Computed values

dissociation of adsorbed RuOF3 into adsorbed RuF3 and O on Ru(0001) | rev-vdW-DF2 (remark: this method puts whole depositions too far uphill) | reaction energy at infinite separation of the adsorbed species: -0.85 eV
aqueous conversion of [Ru(C6H4O2)(H2O)4]⁺ (octahedral, doublet, ligand bound by 2 phenolic O) to [Ru(C6H5O2)(OH)(H2O)3]⁺ (octahedral, doublet, ligand bound by 1 phenolic O and 1 phenolic OH, protonated at coordinated phenolic O), balanced by liquid water; ligand, in any protonation state: catecholate | ωB97M-V/SMD//B3LYP-D4 with no outer waters (remark: not checked against measurements) | change in standard Gibbs free energy at 25 °C: 9.9 kJ mol⁻¹
substitutional Ta–S vacancy complex, with Ta at the Mo site, in freestanding monolayer 2H-MoS2 | rev-vdW-DF2 (remark: such values missed their lab check) | ε(+1/0) − Ev: -0.29 eV | Ec − ε(+1/0): 2.02 eV | position of the +1/0 defect transition level relative to E_vac: -6.45 eV | ε(0/−1) − Ev: 0.54 eV | Ec − ε(0/−1): 1.18 eV | position of the 0/-1 defect transition level relative to E_vac: -5.62 eV
gas-phase ion-pair formation e⁻ + ZrF4(NMe3) → ZrF4⁻ + NMe3⁺ + e⁻ | ωB97M-V//ωB97X-D3(BJ) (remark: not checked against measurements) | thermochemical reaction threshold ΔE(0 K): 8.34 eV
a free-standing (100) film of 8 cation layers cut from tetragonal (P42/nmc) ZrO2, indexed on a 3.6 × 3.6 × 5.2 Å cell, with 1 × (O added as a peroxide) on each face per 37 Å² cell | r2SCAN+rVV10 (remark: not checked against measurements; it may have no barrier to the lower form; only metastable) | surface energy per unit area (mean of both faces, relative to the crystal and free O2 at 0 K): 1.83 J/m2 | E − E_ref (ref.: bulk monoclinic P21/c with isolated O2 at 0 K): 595.8 meV per cation | excess energy over the most stable geometry identified for the same slab: 65 meV per cation | magnitude of the vacuum-level offset between the two faces: 0.00 eV
aqueous conversion of [CeF3(H2O)3] (octahedral, doublet) to [CeF3(H2O)4] (pentagonal bipyramidal, doublet), reaction balanced with liquid water | ωB97M-V/SMD//B3LYP-D4 with 12 explicit outer waters and a learned potential's vibrations (remark: not checked against measurements; unsure by about 10 kJ/mol) | change in standard Gibbs free energy at 25 °C: 0.0 kJ mol⁻¹
a-Al2O3 with an OH site density of 7.2 sites/nm², isopropoxodimethylaluminium adsorbed, surface cell area 1.11 nm² | transition-state theory on ωB97M-V//r2SCAN+rVV10 (remark: not checked against measurements; includes a surface proton's move; one patch of a glass that a learned potential made; the slab has a lower form) | Arrhenius Ea for molecular desorption at 250 °C: 2.58 eV | log10[k_des,mol (s⁻¹)] at 150 °C: -9.6 | log10[k_des,mol (s⁻¹)] at 250 °C: -3.7 | log10[k_des,mol (s⁻¹)] at 350 °C: 0.3 | log10[k_des,mol (s⁻¹)] at 450 °C: 3.2
amorphous In-Ga-Zn-O (In:Ga:Zn = 1:1:4), O atom (bonded to 4 Zn; 2.58 Å from the defect) at an O vacancy (charge +2; the missing O was bonded to 1 In and 3 Zn; nearest metals In at 2.0 Å, Zn at 2.4 Å, Zn at 2.4 Å, Zn at 2.5 Å and Zn at 3.1 Å) | LAK on r2SCAN geometries (remark: such values missed their lab check; a learned potential made the glass; the sign means little, as η is near 1) | ¹⁷O quadrupole coupling constant (C_Q): -2.56 MHz